Computed values

Ag2CO3 in P21/m by DFT (r2SCAN) → rms atomic displacement of silver per Cartesian direction at 298 K 0.149 Å, rms atomic displacement of carbon per Cartesian direction at 298 K 0.112 Å, rms atomic displacement of oxygen per Cartesian direction at 298 K 0.134 Å